DFT results

HSE06 (relaxed in HSE06) predicts that hydrogen interstitial in a-Ga2O3 (remark: a learned potential made the glass; the activation energy is too high, to judge by measurements) has an inter-sample standard deviation of the long-range activation barrier for migration from the deepest site, charge state +1 of 0.14 eV.

HISS predicts that an O vacancy in amorphous In-Ga-Zn oxide (In:Ga:Zn = 1:3:2) (remark: a learned potential made the glass; not checked against measurements) has an inter-sample standard deviation of the long-range activation barrier for migration from the deepest site, charge state +2 of 0.28 eV.

DD-PBE0 predicts that interstitial H in amorphous In-Ga-Zn oxide (In:Ga:Zn = 2:1:3) (remark: a learned potential made the glass; the activation energy is too high, to judge by measurements) has an inter-sample standard deviation of the long-range activation barrier for migration from the deepest site, charge state +1 of 0.14 eV.

DD-PBE0 predicts that interstitial hydrogen in amorphous gallium zinc oxide (Ga:Zn = 5:1) (remark: a learned potential made the glass; the activation energy is too high, to judge by measurements) has an inter-sample standard deviation of the long-range activation barrier for migration from the deepest site, charge state +1 of 0.31 eV.

r²SCAN predicts that interstitial H in amorphous In-Ga oxide (In:Ga = 3:1) (remark: a learned potential made the glass; the activation energy is too high, to judge by measurements) has an inter-sample standard deviation of the long-range activation barrier for migration from the deepest site, charge state +1 of 0.19 eV.

DD-PBE0 predicts that low-density a-InGaZnO4 (4.75 g/cm³) with interstitial H (remark: a learned potential made the glass; the activation energy is too high, to judge by measurements) has an inter-sample standard deviation of the long-range activation barrier for migration from the deepest site, charge state +1 of 0.20 eV.

HSE06 (relaxed in HSE06) predicts that oxygen vacancy (V_O) in amorphous indium zinc oxide with In:Zn = 1:1 (remark: a learned potential made the glass; not checked against measurements) has an inter-sample standard deviation of the long-range activation barrier for migration from the deepest site, charge state +2 of 0.15 eV.

HISS predicts that an O vacancy in amorphous In-Ga-Zn oxide (In:Ga:Zn = 4:2:3) (remark: a learned potential made the glass; not checked against measurements) has an inter-sample standard deviation of the long-range activation barrier for migration from the deepest site, charge state +2 of 0.28 eV.

HSE06 gives interstitial H in amorphous Ga-Zn oxide (Ga:Zn = 1:2) (remark: a learned potential made the glass; the activation energy is too high, to judge by measurements) an inter-sample standard deviation of the long-range activation barrier for migration from the deepest site, charge state +1 of 0.12 eV.

DD-PBE0 predicts that oxygen vacancy (V_O) in amorphous indium gallium oxide with In:Ga = 2:1 (remark: a learned potential made the glass; not checked against measurements) has an inter-sample standard deviation of the long-range activation barrier for migration from the deepest site, charge state +2 of 0.19 eV.

HSE06 (relaxed in HSE06) gives missing oxygen atom in amorphous In-Ga-Zn oxide with In, Ga and Zn in the atomic ratio 1:2:1 (remark: a learned potential made the glass; not checked against measurements) an inter-sample standard deviation of the long-range activation barrier for migration from the deepest site, charge state +2 of 0.22 eV.

r²SCAN predicts that missing oxygen atom in amorphous In-Ga-Zn oxide with In, Ga and Zn in the atomic ratio 2:1:1 (remark: a learned potential made the glass; not checked against measurements) has an inter-sample standard deviation of the long-range activation barrier for migration from the deepest site, charge state +2 of 0.20 eV.

r²SCAN predicts that an O vacancy in amorphous Ga-Zn oxide (Ga:Zn = 1:1) (remark: a learned potential made the glass; not checked against measurements) has an inter-sample standard deviation of the long-range activation barrier for migration from the deepest site, charge state +2 of 0.23 eV.

DD-PBE0 gives hydrogen interstitial in a-In2O3 (remark: a learned potential made the glass; the activation energy is too high, to judge by measurements) an inter-sample standard deviation of the long-range activation barrier for migration from the deepest site, charge state +1 of 0.08 eV.

DD-PBE0 predicts that missing oxygen atom in amorphous In-Ga-Zn oxide with In, Ga and Zn in the atomic ratio 2:3:1 (remark: a learned potential made the glass; not checked against measurements) has an inter-sample standard deviation of the long-range activation barrier for migration from the deepest site, charge state +2 of 0.28 eV.